Ga solute at the Σ5(210)[001] STGB in fcc Ag, substituting on the most open Ag site, one solute atom per 0.75 nm² by r2SCAN (remark: this method missed its lab check) => segregation energy from a substitutional site in bulk Ag (negative if bound) -0.03 eV